Q: What does PBEsol give for an Ir atom occupying a Rh lattice site (Ir_{Rh}) (next to 6 Al and 3 U) in URhAl [P6̄2m] (substitution level 1/9)?
A: The ΔE_sub is -0.20 eV.

Q: What does r2SCAN-L give for CaAg₂In [Fm3̄m]?
A: The near-Fermi-level density of states (DOS, window half-width ≈ 0.2 eV) is 0.436 states/eV per atom and the mean Fermi velocity ⟨v_F⟩ is 8.011 10⁵ m/s.

Q: What does r2SCAN give for the (101̄0) surface of hexagonal Laves phase HfFe₂ (film 8.4 angstroms in thickness)?
A: The mean nearest-neighbour distance is 2.593 Å, the z_max − z_min of the slab's atomic positions is 7.184 Å and the minimum nearest-neighbour distance is 2.409 Å.

Q: What does rVV10 give for a two-dimensional structure of Mo₃S₃SeTe₂ [Cm] (1-layer)?
A: The formation energy is -0.53 eV/atom.